Computed values

| Compound | Space group | Theory | Remark | Mixing enthalpy (reference states: Ti and Ta, both in space group P6/mmm) [meV per atom] |
|---|---|---|---|---|
| hexagonal TiTa<sub>2</sub> | P6<sub>3</sub>/mmc | PET-OMat-S (machine-learned potential) | doubtful: the cell and its end members may not have kept one structure | 4.734 |
| hexagonal TiTa<sub>5</sub> | P-6m2 | vdW-DF2 | doubtful: it includes the strain energy of another functional's geometry | -1.426 |